Computed values

1. LaSbSm [I4/mmm, no. 139]: r²SCAN+U divalent-to-trivalent valence transition energy -0.25 eV per ion, divalent-to-trivalent volume collapse 4.1 %
2. Bi4Se5Te [Pm, no. 6]: optB86b-vdW enthalpy of formation -0.36 eV atom⁻¹
3. CsF7Y2 [Cmmm, no. 65]: hybrid DFT (HSE06) calculated bandgap energy 8.82 eV
4. Ca4CoO5 [R-3m, no. 166]: r²SCAN+U+rVV10 calculated bandgap energy 3.02 eV
5. AlH6Rb2Tl [Fm-3m, no. 225]: hybrid DFT (HSE06) calculated bandgap energy 1.26 eV
6. W6Co6Si [R-3m]: DFT (r2SCAN) enthalpy of formation -0.06 eV atom⁻¹
7. Cu2Ge2U [I4/mmm, no. 139]: DFT (PBE) enthalpy of formation -0.19 eV atom⁻¹
8. Ba2Cd2In6Rh9 [R-3m, no. 166]: DFT (r2SCAN) enthalpy of formation -0.41 eV atom⁻¹
9. C4S4U11 [C2/m, no. 12]: DFT (r2SCAN) energy released upon reaction with solid Fe 0.00 eV atom⁻¹, first-step iron uptake by weight of starting material 0.0 %
10. AsMnRh [P-62m, no. 189]: DFT (PBE) density 8.72 g/cm³, formation energy ΔEcp relative to the most competing phases 16 meV atom⁻¹, energy of cohesion 4.52 eV atom⁻¹, density of states at the Fermi level 0.52 per eV per atom
11. Cl3RbTi [P-6m2, no. 187]: r²SCAN+rVV10 atomic volume 24.8 Å^3/atom
12. AuLaO [P213, no. 198]: r²SCAN+rVV10 enthalpy of formation -2.15 eV atom⁻¹